First-principles data

Within GGA-PBEsol, In<sub>2</sub>AlP<sub>3</sub>(010) in No. 44 (12.2 Å film) is found to have an ionization energy of 5.30 eV.
NiCo<sub>2</sub>Si<sub>6</sub> in No. 71 was studied in GGA-PBE, where its density of states within about 0.4 eV of the Fermi level equals 0.231 states/eV per atom.
HfZrS4 in C2/m was studied in HSE06, where its computed smallest direct gap equals 1.508 eV.
NaH in Fm-3m was studied in HSE06@PBE, where its computed band gap equals 4.85 eV.
Within GGA-PBE, AgCu<sub>4</sub>Al<sub>5</sub> in No. 12 is found to have a lattice constant a of 12.36 Å, a lattice constant b of 4.120 Å and a lattice constant c of 7.114 Å.
Within r²SCAN+rVV10, MgSnSb2 in R3m is found to have a density of states within about 0.4 eV of the Fermi level of 0.156 states/eV per atom.
The (110) surface of zinc-blende AlAs in F-43m (10.1 Å film) was studied in GGA-PBEsol (remark: doubtful: it includes the strain energy of another functional's geometry), where its surface energy equals 0.81 J/m2.
Rh(001) (5.7 Å film) was studied in LDA, where its density of states within about 0.2 eV of the Fermi level equals 1.587 states/eV per atom.
Within PET-OMAD-S (machine-learned potential), In<sub>3</sub>Ga<sub>3</sub>P<sub>3</sub>Sb<sub>2</sub>As in No. 8 is found to have a volume of 25.8 Å³/atom.
Within PET-OMat-S (machine-learned potential), In<sub>2</sub>SbAs in No. 115 is found to have an elastic Debye temperature of 205.5 K.
GeSiO<sub>4</sub>(110) in No. 20 (10.2 Å film) was studied in HSE06 (remark: doubtful: a label or description may not fit the structure that was computed), where its electron affinity equals 4.03 eV.
Ti<sub>2</sub>IrNiSi<sub>2</sub> in No. 31 was studied in MACE-MPA-0 (machine-learned potential), where its volume equals 14.1 Å³/atom.
In<sub>2</sub>AlAs<sub>3</sub>(11-20) in No. 156 (4.2 Å film) was studied in HSE06@PBE, where its ionization energy equals 5.63 eV.
The (11-20) surface of CsICl2 in R-3m (12.0 Å film) was studied in LDA, where its surface energy equals 0.14 J/m2.
Within GGA-PBE, the (11-20) surface of YScInN3 in P3m1 (5.0 Å film) is found to have an electron affinity of 3.16 eV.
HfNF(001) in No. 2 (10.6 Å film) was studied in GGA-PBE, where its electron affinity equals 2.95 eV.
Within HSE06, MgCdZn<sub>4</sub>O<sub>6</sub> in No. 8 is found to have a computed band gap of 2.36 eV.
Ru<sub>2</sub>P(111) in No. 225 (15.8 Å film) was studied in MACE-MPA-0 (machine-learned potential), where its surface energy equals 1.67 J/m2.
Neutral Ge<sub>i</sub> in Ba<sub>5</sub>Ge<sub>3</sub> in No. 130 (32-atom cell) was studied in SCAN, where its density of states within about 0.4 eV of the Fermi level equals 0.536 states/eV per atom.
NbMoRu<sub>2</sub> in No. 123 was studied in GGA-PBE, where its density of states within about 0.4 eV of the Fermi level equals 1.070 states/eV per atom.
GaN(10-10) (8.3 Å film) was studied in LDA, where its ionization energy equals 6.03 eV. Measurements on GaN (P63mc) find an ionisation energy of 7.5 eV (p-type; sum of electron affinity and band gap).
Sn substituting for Al in LiAlS2 in P3m1 (1 in 9) was studied in GGA-PBEsol, where its substitution energy equals 2.12 eV.
Within GGA-PBE, a (10-10)-oriented surface of cesium thallium iodide (CsTlI2) in P-3m1, trigonal (13.5 Å thick film) is found to have a mean distance to the nearest neighbour of 3.551 Å, a distance between the film's outermost nuclei of 11.26 Å and a shortest distance between two atoms of 3.370 Å.
Within GGA-PBEsol, C49-TiSi<sub>2</sub>(001) (5.3 Å film) is found to have a density of states within about 0.2 eV of the Fermi level of 0.455 states/eV per atom.